{"compound": "benzene adsorbed on amorphous Si3N4 with 4.3 NH2 and 4.3 NH per nm²", "system": "molecular adsorption, coverage 0.86 nm⁻²", "method": "rev-vdW-DF2//r2SCAN+rVV10", "remark": "not checked against measurements; one small patch, and a learned potential made the glass; the surface is metastable, as it has a lower form", "E_ads (negative for stable adsorption) [eV]": -0.46}
{"compound": "bare Mo(110)", "system": "ordered monolayer of the phosphonic acid C6H7O3P (R-PO(OH)2 → RPO3H* + ½ H2, R = phenyl), 4.77 molecules per nm², 2 per cell", "method": "r2SCAN+rVV10 on rev-vdW-DF2 geometries", "remark": "not checked against measurements", "energy of reaction per attached molecule starting from the unfunctionalised substrate and the gas (negative if downhill) [eV]": -3.46, "substrate work function before coating [eV]": 4.76}